Formula & Space group & System & Method & Remark & Result \\
\hline
rhombohedral MoNi$_2$Si$_3$ & R3m & - & GGA-PBEsol & doubtful: it relaxed to a cell whose proportions differ from the given one's by over 8% & density of states N(E) averaged over approximately E$_F$ ± 0.4 eV 0.478 states/eV per atom \\
trigonal dimolybdenum boride & P$\bar{3}$1m & - & HSE & - & density of states N(E) averaged over approximately E$_F$ ± 0.4 eV 0.412 states/eV per atom; G$_{VRH}$ 147.2 GPa; modulus of elasticity (Hill average) 375.8 GPa; second-order elastic constant C$_{11}$ 449.1 GPa; second-order elastic constant C$_{12}$ 180.2 GPa; second-order elastic constant C$_{13}$ 199.6 GPa \\
monoclinic PdPt$_3$Te$_4$ & C2/m & - & GGA-PBEsol & - & density of states N(E) averaged over approximately E$_F$ ± 0.4 eV 0.534 states/eV per atom; G$_{VRH}$ 20.16 GPa; modulus of elasticity (Hill average) 57.53 GPa; highest Γ-point phonon frequency of the simulation cell 173.7 1/cm; enthalpy of mixing ΔH$_{mix}$ from the P63/mmc end members PdTe and PtTe -2.941 meV per atom; ν$_H$ 0.427 \\
CsCl-type CoSi & Pm-3m & - & LDA (VWN) & - & density of states N(E) averaged over approximately E$_F$ ± 0.4 eV 0.794 states/eV per atom; electron spin polarization in an energy window around E$_F$ -18.83 %; maximum local spin moment 0.342 μ_B \\
cubic CaZn & Pm$\bar{3}$m & - & HSE & - & density of states N(E) averaged over approximately E$_F$ ± 0.4 eV 0.567 states/eV per atom; highest Γ-point phonon frequency of the simulation cell 169.6 1/cm \\
cubic silicon diphosphide & - & - & HSE12s & - & density of states N(E) averaged over approximately E$_F$ ± 0.4 eV 0.080 states/eV per atom \\
orthorhombic Mn$_6$GaSn$_2$Si$_3$ & Cmmm & pressure: 8 GPa & GGA-PBEsol & - & density of states N(E) averaged over approximately E$_F$ ± 0.4 eV 0.989 states/eV per atom; electron spin polarization in an energy window around E$_F$ -34.05 %; maximum local spin moment 1.378 μ_B \\
monoclinic Pd$_2$PtSn$_4$ & C2/m & - & SG4 & - & density of states N(E) averaged over approximately E$_F$ ± 0.4 eV 0.350 states/eV per atom; enthalpy of mixing ΔH$_{mix}$ from the C2/m end members Pd$_3$Sn$_4$ and Pt$_3$Sn$_4$ -19.78 meV per atom \\
hexagonal LaRh$_2$Zn$_3$ & P6/mmm & - & HSEsol & - & density of states N(E) averaged over approximately E$_F$ ± 0.4 eV 0.389 states/eV per atom \\
La2MgScNi4Ga4 & C2/m & - & GGA-PBEsol & - & density of states N(E) averaged over approximately E$_F$ ± 0.4 eV 0.749 states/eV per atom; G$_{VRH}$ 25.28 GPa; modulus of elasticity (Hill average) 69.53 GPa; highest Γ-point phonon frequency of the simulation cell 283.7 1/cm; enthalpy of mixing ΔH$_{mix}$ from the P$\bar{3}$m1 end members LaScNi$_2$Ga$_2$ and LaMgNi$_2$Ga$_2$ 8.951 meV per atom; ν$_H$ 0.375 \\
rhombohedral Sn$_2$MoSiO$_6$ & R3 & - & DFT-LDA & - & density of states N(E) averaged over approximately E$_F$ ± 0.4 eV 0.350 states/eV per atom; electron spin polarization in an energy window around E$_F$ 84.79 %; maximum local spin moment 1.501 μ_B \\
orthorhombic MgMnPt$_2$ & Pmmm & uniaxial strain ε = +2.25% along [110] & DFT-LDA & - & density of states N(E) averaged over approximately E$_F$ ± 0.4 eV 0.407 states/eV per atom; maximum local spin moment 3.768 μ_B \\
monoclinic TiReSn$_2$S$_8$ & C2/m & - & r²SCAN & - & density of states N(E) averaged over approximately E$_F$ ± 0.4 eV 0.476 states/eV per atom \\
tetragonal YNiAl$_2$ & P4/mmm & - & HSE & - & density of states N(E) averaged over approximately E$_F$ ± 0.4 eV 0.493 states/eV per atom \\
tetragonal PtNiIrAl$_3$ & P4mm & - & GGA-PBEsol & - & density of states N(E) averaged over approximately E$_F$ ± 0.4 eV 0.333 states/eV per atom; highest Γ-point phonon frequency of the simulation cell 399.9 1/cm \\
tetragonal V$_3$Cu$_2$ & I4/mmm & - & r2SCAN+SOC & - & density of states N(E) averaged over approximately E$_F$ ± 0.4 eV 0.722 states/eV per atom \\
rock-salt aluminum phosphide & - & - & r²SCAN & doubtful & density of states N(E) averaged over approximately E$_F$ ± 0.4 eV 0.253 states/eV per atom \\
monoclinic Ca$_2$MgY$_3$Te$_3$Se$_3$ & Cm & - & DFT-LDA & - & density of states N(E) averaged over approximately E$_F$ ± 0.4 eV 0.454 states/eV per atom \\
orthorhombic Ba$_2$Br$_5$ & Ibam & biaxially strained by -2.25% in the (001) plane & vdW-DF-cx & - & density of states N(E) averaged over approximately E$_F$ ± 0.4 eV 0.262 states/eV per atom \\
orthorhombic Ni$_5$Sn & Cmmm & - & AM05 & - & density of states N(E) averaged over approximately E$_F$ ± 0.4 eV 1.372 states/eV per atom; electron spin polarization in an energy window around E$_F$ -18.26 %; maximum local spin moment 0.197 μ_B \\
orthorhombic YHf$_2$Ir$_2$ & Fmmm & - & optB88-vdW & - & density of states N(E) averaged over approximately E$_F$ ± 0.4 eV 0.798 states/eV per atom \\
monoclinic Sc$_4$PAsBiSb & P2/m & - & r²SCAN & - & density of states N(E) averaged over approximately E$_F$ ± 0.4 eV 0.226 states/eV per atom; highest Γ-point phonon frequency of the simulation cell 285.2 1/cm; enthalpy of mixing ΔH$_{mix}$ from the P2/m end members Sc$_4$PAsSb$_2$ and Sc$_4$PAsBi$_2$ -1.441 meV per atom \\
trigonal Ti$_3$HfAl$_8$ & P3m1 & - & r²SCAN & - & density of states N(E) averaged over approximately E$_F$ ± 0.4 eV 0.409 states/eV per atom \\
Ti4S2Se5Te & P3m1 & - & r2SCAN+D3(BJ) & - & density of states N(E) averaged over approximately E$_F$ ± 0.4 eV 0.352 states/eV per atom \\